{"formula": "hexagonal MnZrGe", "sg": "P-62m", "xc": "mBEEF", "density of electronic states g(E) within roughly 0.2 eV on either side of the Fermi level [states/eV per atom]": 0.400, "spin polarisation in the vicinity of the Fermi level [%]": 22.64, "largest on-site spin moment [μ_B]": 3.358}
{"formula": "tetragonal RuCaBa2O6", "sg": "I4/m", "xc": "PBEsol", "remark": "not the ground state", "density of electronic states g(E) within roughly 0.2 eV on either side of the Fermi level [states/eV per atom]": 0.531, "spin polarisation in the vicinity of the Fermi level [%]": 80.37, "largest on-site spin moment [μ_B]": 1.176}
{"formula": "tetragonal Pd4MgSr2Sb3", "sg": "P-4m2", "case": "+3.6% biaxial strain in the (100) plane", "xc": "PBEsol", "density of electronic states g(E) within roughly 0.2 eV on either side of the Fermi level [states/eV per atom]": 0.456, "mean biaxial stress (tension positive) [GPa]": 4.609}
{"formula": "Hf3Mo2C2N3", "sg": "R3m", "xc": "HSE06", "density of electronic states g(E) within roughly 0.2 eV on either side of the Fermi level [states/eV per atom]": 0.302}
{"formula": "Mg4As2N", "sg": "I4/mmm", "xc": "TM", "density of electronic states g(E) within roughly 0.2 eV on either side of the Fermi level [states/eV per atom]": 0.492}
{"formula": "rhombohedral ordered Mg0.4Hg0.4Zn0.2Te", "sg": "R3m", "xc": "LDA", "density of electronic states g(E) within roughly 0.2 eV on either side of the Fermi level [states/eV per atom]": 0.430}
{"formula": "bcc Sn", "case": "at 1.5 GPa", "xc": "vdW-DF2", "density of electronic states g(E) within roughly 0.2 eV on either side of the Fermi level [states/eV per atom]": 0.690, "Fermi-surface average of vF [10⁵ m/s]": 12.02}
{"formula": "tetragonal Ta2TiGe2", "sg": "P4/mbm", "case": "+4.5% shear strain between [001] and [100]", "xc": "r2SCAN", "density of electronic states g(E) within roughly 0.2 eV on either side of the Fermi level [states/eV per atom]": 0.302, "strain energy [meV/atom]": 13.50, "shearing stress [GPa]": 5.910}
{"formula": "rhombohedral Ta5CN4", "sg": "R-3m", "case": "at 3 GPa", "xc": "HSE06", "density of electronic states g(E) within roughly 0.2 eV on either side of the Fermi level [states/eV per atom]": 0.318}
{"formula": "HfTa7", "sg": "P4/mmm", "xc": "GAM", "density of electronic states g(E) within roughly 0.2 eV on either side of the Fermi level [states/eV per atom]": 1.422}
{"formula": "rhombohedral TaS2", "sg": "R-3m", "case": "at 2 GPa", "xc": "r2SCAN", "density of electronic states g(E) within roughly 0.2 eV on either side of the Fermi level [states/eV per atom]": 0.488, "Fermi-surface average of vF [10⁵ m/s]": 5.450}
{"formula": "rhombohedral W5Ta2", "sg": "R-3m", "xc": "r2SCAN+D3(BJ)-ATM+SOC", "density of electronic states g(E) within roughly 0.2 eV on either side of the Fermi level [states/eV per atom]": 0.344}
{"formula": "MoZrSe3Te", "sg": "Pm", "xc": "r2SCAN+rVV10", "density of electronic states g(E) within roughly 0.2 eV on either side of the Fermi level [states/eV per atom]": 0.621}
{"formula": "tetragonal Al4Cu5", "sg": "I4/mmm", "case": "-3% uniaxial strain along [100], other dimensions held", "xc": "WC", "density of electronic states g(E) within roughly 0.2 eV on either side of the Fermi level [states/eV per atom]": 0.305}
{"formula": "ErAgPb", "sg": "P-62m", "xc": "PBEsol", "density of electronic states g(E) within roughly 0.2 eV on either side of the Fermi level [states/eV per atom]": 2.778, "spin polarisation in the vicinity of the Fermi level [%]": -85.14, "largest on-site spin moment [μ_B]": 2.467}
{"formula": "Zr2CoPtCu2In2", "sg": "P-4m2", "xc": "HISS", "density of electronic states g(E) within roughly 0.2 eV on either side of the Fermi level [states/eV per atom]": 0.167, "spin polarisation in the vicinity of the Fermi level [%]": -6.67, "largest on-site spin moment [μ_B]": 1.957}